First-principles data

When PF* on Al-terminated Ni₂Al₃(10-11) is calculated with r2SCAN+rVV10//rev-vdW-DF2 (remark: the same calculation in rev-vdW-DF2 missed its lab check), the ΔE_form with HF, PH₃ and H₂ gases as the energy reference is -1.95 eV.
When the aqueous cleavage of the Si-N bond of SiF2-NH in the ring SiF2NH(SiH2NH) (a cluster model of silicon nitride) by acid hydrolysis with H3O⁺ (3 further explicit waters, etchant at 1 mol/L, direct path with no adduct) is calculated with ωB97M-V/C-PCM//B3LYP-D4 (remark: this method missed its lab check), the ΔG of the reactant complex vs. separated reactants (25 °C) is 39.9 kJ mol⁻¹ and the G(product complex) − G(separated reactants) at 25 °C is -113.5 kJ mol⁻¹.
We ran LAK on r2SCAN geometries on an O atom (bonded to 2 Ga and 2 Zn; 2.98 Å from the defect) at an O vacancy holding one H (charge -1; as H on metal; the missing O was bonded to 3 Ga; nearest metals Ga at 1.2 Å, Ga at 1.8 Å, Ga at 2.8 Å, Ga at 2.9 Å and Zn at 3.5 Å) in amorphous Ga-Zn oxide (Ga:Zn = 2:1) (remark: such values missed their lab check; a learned potential made the glass; metals trap two of the electrons) and found that its NQCC C_Q for ¹⁷O is 2.07 MHz.
We ran r2SCAN-D4//ωB97X-D3(BJ) on the gas-phase dissociative ionization e⁻ + Mn(OH)(acac) → Mn(acac)⁺ + OH + 2 e⁻ (acac: acetylacetonato) (remark: not checked against measurements) and found that its thermochemical threshold at 0 K is 10.53 eV.